Computed values

compound	space group	case	method	remark	result
ZrS	-	(100) slab, thickness ~9 Å, Te replacing the outermost S atoms	HSE06	-	density of states within about 0.2 eV of the Fermi level 0.620 states/eV per atom
BaAuSn₃	I4mm, #107	-	mBEEF	-	density of states within about 0.2 eV of the Fermi level 0.263 states/eV per atom
CaNbB₄	-	(112̄0) slab, thickness ~8 Å, Mg replacing the outermost Ca atoms	optB88-vdW	-	density of states within about 0.2 eV of the Fermi level 0.429 states/eV per atom
Fe2PtPdNi2	P4/mmm	-	WC	-	density of states within about 0.2 eV of the Fermi level 1.117 states/eV per atom; spin polarisation near the Fermi level -65.16 %; largest spin moment on one atom 2.855 μB
SrPdNiGa5	Imm2	-	LDA	-	density of states within about 0.2 eV of the Fermi level 0.299 states/eV per atom
Ag8Sn	I4/mmm	(001) surface, 6.1 Å film	r2SCAN+SOC	doubtful	density of states within about 0.2 eV of the Fermi level 0.237 states/eV per atom
Hf2TaSSe5	Cm	sheet, 1 layer	HSE06+D3(BJ)	-	density of states within about 0.2 eV of the Fermi level 0.260 states/eV per atom
Al(112̄0) slab	R3̄m, #166	slab thickness = 11.4 Å	PBEsol	doubtful	density of states within about 0.2 eV of the Fermi level 0.408 states/eV per atom